Calculated properties

With DD-RSH-CAM, we obtain for Re on In's site in InAlP2 (P-4m2) a lowest value of q among the stable charge states of -1 e.
Calculations on EtOH adsorbed on fluorinated MgO(111), with 13.1 bridging F per nm² (intact molecule, surface coverage 1.09 nm^-2) with r2SCAN+rVV10 (remark: not checked against measurements) yield an adsorbate binding energy Eb (more negative = stronger binding) of -0.26 eV.
Calculations on the band of the rock of CH3 bonded to C (the highest in wavenumber of 3 such; one mode per cell) at the reacting site after the step O-HfCl3* + iPrOH → O-HfCl2(OiPr)* + HCl (earlier: HfCl4 binds at O-H and loses Cl as HCl) on low-cristobalite SiO2(101) (single-silanol coverage: 4.9 nm⁻²) (computational cell 1.6 nm² in area) with r2SCAN+rVV10 (remark: not checked against measurements; the product may have lower forms) yield an integrated IR absorption intensity per cell, polarised along the surface normal of 0.1 km/mol.
With r²SCAN, we obtain for a self-supporting film (orientation (112), thickness 2.97 nm) of Al3Ti (titanium trialuminide) (I4/mmm) (D0₂₂ structure, 13 atomic layers, 300 K, current along [1-10]) (remark: not checked against measurements; magnetic here, unlike the bulk, perhaps spuriously; functionals differ widely on its moments) a ballistic conductance per unit width G/W of 11.7 G₀/nm, a Sharvin conductance per unit cross section GSh/A of 0.306 ×10¹⁵ S/m², a Sharvin conductance per unit area relative to the bulk value of 0.619, a CRTA conductivity divided by the bulk value at identical τ of 0.391 and a percentage of ballistic conductance carried by majority-spin electrons of 50 %.
Calculations on Cl diffusion along the Σ19 (116)[1-10] symmetric tilt grain boundary in bcc Mo with r²SCAN (remark: this method missed its lab check) yield an energy of substitutional Cl above the most favourable Cl configuration there of 1.02 eV and an energy difference between the Cl interstitial or interstitialcy and the most stable state of Cl there of 0.00 eV.
With r²SCAN, we obtain for an O atom (of a hydroxyl; neighbours In at 2.20 Å (which has 6 O), In at 2.21 Å (6 O), In at 2.38 Å (5 O); H at 0.967 Å; 0.97 Å from the defect) at interstitial H (charge +1; as a hydroxyl; nearest metals In at 2.6 Å, In at 2.7 Å, In at 2.7 Å, In at 3.0 Å and In at 3.1 Å) in a-In–Ga–Zn–O with cation ratio In:Ga:Zn = 4:1:1 (remark: not checked against measurements; a learned potential made the glass; without the cell's charged background, about 0.2 eV higher per unit of positive charge; with the core hole its sign may differ) an initial-state O 1s core-level shift (CLS) from the mean O binding energy in the defect-free film of 1.50 eV and an O 1s binding energy shift in the initial-state approximation, relative to the same atom without the defect of 2.02 eV.
With DD-r2SCAN, we obtain for N_O in m-zirconia (O site with Zr coordination number 3 and average bond distance 2.09 Å, supercell moment 1 μB for charge +4, 0 μB for charge +3, metastable atomic arrangement for charge +3) (remark: it has rearranged away from the named sites; one charge is never the lowest (negative U); such values missed their lab check) a Franck–Condon relaxation energy in charge state +4 after a vertical transition from charge state +3 of 1.80 eV, a Huang–Rhys S of the final charge state +4 after a vertical transition at the geometry of charge state +3 of 45, an effective phonon energy at charge +4, +4/+3 configuration coordinate of 37 meV, a Franck–Condon relaxation energy in charge state +3 after a vertical transition from charge state +4 of 1.81 eV, a Huang–Rhys S of the final charge state +3 after a vertical transition at the geometry of charge state +4 of 32 and an effective phonon energy at charge +3, +4/+3 configuration coordinate of 54 meV.
Calculations on an O atom (bonded to 2 Ga and 1 Zn; 2.56 Å from the defect) at interstitial H (charge -1; as H on metal; nearest metals Ga at 1.5 Å, Ga at 2.5 Å, Ga at 2.8 Å, Ga at 2.9 Å and Ga at 2.9 Å) in amorphous Ga-Zn oxide (Ga:Zn = 5:1) with LAK on r2SCAN geometries (remark: such values missed their lab check; a learned potential made the glass; usually not the lowest form at this charge; includes a lasting rearrangement of the glass; the sign means little, as η is near 1) yield a ¹⁷O quadrupole coupling constant (C_Q) of -4.67 MHz.
Calculations on the gas-phase formation of Ti(OH)2Cl2 and HCl from Ti(OH)Cl3 and H2O by protonolysis with r2SCAN-D4//ωB97X-D3(BJ) (remark: the same calculation in ωB97M-V missed its lab check on activation energies) yield a H(TS) − H(separated reactants) at 298 K on the singlet (S = 0) surface of 21.4 kJ mol⁻¹.
With r2SCAN+rVV10 with HSE06 band edges + a polaron self-interaction correction, we obtain for Zr_Al in Al2SbAs (P-4m2) (ordered alloy, under the most favorable growth conditions for the defect, Δμ_Zr = -1.66 eV and Δμ_Al = -0.15 eV relative to the elemental phases) (remark: not checked against measurements) an E_form at the VBM (q = 0) of 2.45 eV.
Calculations on an O atom (bonded to 1 Ga and 2 Zn at 1.85 to 1.91 Å) in amorphous In-Ga-Zn oxide (In:Ga:Zn = 1:3:2) (defect-free, quenched sample 6) with LAK on r2SCAN geometries (remark: such values missed their lab check; a learned potential made the glass) yield a ¹⁷O quadrupole coupling constant (C_Q) of -3.36 MHz.
Calculations on gaseous SnF(hmds) (name: (bis(trimethylsilyl)amido)fluorotin) with ωB97M-V without VV10//ωB97X-D3(BJ) (remark: not checked against measurements) yield a mean static electronic polarisability of 24.9 Å3.